First-principles data

monoclinic ScSbO4 (P2_1/c, no. 14), temperature: 300 by Boltzmann equation in PET-MAD, on a structure that the potential relaxed and DFT didn't => proportion of lattice thermal conductivity due to interband phonon tunnelling at 300 K (Boltzmann transport, machine-learned interatomic potential) 1.61 %, proportion of heat-carrying phonon scattering due to 4-phonon interactions at 300 K (Peierls-Boltzmann equation, machine-learning force field) 3.1 %, Λ_50 at 300 K (phonon BTE, MLIP) 59.2 nm, phonon thermal conductivity along a at 300 K from the BTE with MLIP force constants 19.84 W/m·K, κ_lat along the b axis at 300 K from the phonon Boltzmann equation with a machine-learned potential 19.90 W/m·K, κ_L along c at 300 K (MLIP-BTE) 22.89 W/m·K
tetragonal AgBi8Cu7O8S8 (P-4m2, no. 115) by r²SCAN+rVV10 => K_0 99 GPa
hexagonal PbP2N4 (P6_3, no. 173) by HSE06 => calculated energy gap 4.01 eV
rhombohedral Sb2O3F3 (R32, no. 155) by r²SCAN+rVV10 => K_0 46 GPa
hexagonal Nd3ScBi5 (P6_3/mcm, no. 193) by r²SCAN+rVV10 => maximum plasma frequency over all directions 5.55 eV, plasma frequency spread Δω_p (max − min) 3.47 eV
Sn2As3P (Imm2) by r²SCAN => E_f -0.03 eV per atom
hexagonal LaNb3O6 (P-62m, no. 189) by r²SCAN => calculated energy gap 1.53 eV
orthorhombic Li2La2PdPt3O8 (Pmm2, no. 25) by r²SCAN => magnetization M 0.00 μB per atom
tetragonal Cu5Te4 (P4mm, no. 99), start: r²SCAN by G0W0@r²SCAN => G0W0 electron lifetime at 2 eV 11.8 fs, hot-electron inelastic mean free path at 2 eV calculated with G0W0 6.8 nm, G0W0 quasiparticle lifetime of holes 2 eV below the Fermi level 4.3 fs, hot-hole inelastic mean free path λ_h at 2 eV from one-shot GW 0.8 nm, hot-electron inelastic mean free path at 5 eV calculated with G0W0 1.4 nm
MnTaNbO6 (P21212) by r²SCAN+U => mean atomic volume 11.8 A^3/atom
orthorhombic LiUCo2B8 (Pmc2_1, no. 26) by r²SCAN => largest atomic magnetic moment 1.34 μ_B, J_s 0.29 T, unsigned degree of spin polarisation at E_F 9 %, lowest energy among non-FM spin configurations, referenced to FM 13 meV per magnetic atom
tetragonal ordered Hg0.5Cd0.25Zn0.25Se (I-4, no. 82) by r²SCAN+rVV10 => magnetization M 0.00 μB per atom
rhombohedral Pt3B2 (R-3c, no. 167), (10-14) surface plane by r²SCAN => E_vac − E_F 5.07 eV
orthorhombic TiSe5 (Fmm2, no. 42), (0 1 0) surface plane by r²SCAN+D4 (remark: perhaps lowered by a distortion) => γ_surf 0.35 J m⁻²
monoclinic Ti4Ta11 (C2/m, no. 12) by PBEsol => K_0 177 GPa
triclinic HgAlSi5As3 (P1, no. 1) by r²SCAN+rVV10 => E_f -0.08 eV per atom
tetragonal InBi (I4_1md, no. 109) by r²SCAN => average interband ε_2 from 800 to 2500 nm 55.0, average C_abs/V of a small sphere in water (λ = 700–1350 nm) 2.3 μm² per μm³, average C_abs/V of a small sphere in water (λ = 400–700 nm) 8.2 μm² per μm³
orthorhombic YReCo (Imma, no. 74) by r²SCAN => mass density 10.70 g cm⁻³, atomization energy per atom 5.57 eV per atom, DOS at the Fermi level 0.84 per eV per atom
orthorhombic Li3Mo2Ir6Ga (Immm, no. 71) by rev-vdW-DF2 => magnetization M 0.00 μB per atom
cubic Ni2BeAl (Fm-3m, no. 225) by r²SCAN => K_0 182 GPa
orthorhombic Ca3Al6N8 (Pbam, no. 55) by r²SCAN => shear modulus 95 GPa, E 233 GPa
K2HgZn2SiTe6 (C2/c) by r²SCAN => magnetization M 0.00 μB per atom
Li3TlF6 (P31c), gap: G0W0 by the Bethe-Salpeter equation (on r²SCAN's bands) => E_b^BSE (lowest singlet exciton) 1.475 eV, energy of the first bright exciton relative to the lowest singlet exciton 82 meV, energy of the first non-dark singlet exciton relative to the lowest singlet 42 meV, total oscillator strength per unit volume of the lowest-energy bright exciton 0.43 per nm³, oscillator strength of the first bright exciton along its strongest polarization direction 1.3 per nm³, singlet–triplet energy gap ΔE_ST 1008.2 meV
orthorhombic ordered PdI1.5Br0.5 (C222_1, no. 20) by r²SCAN => calculated energy gap 1.06 eV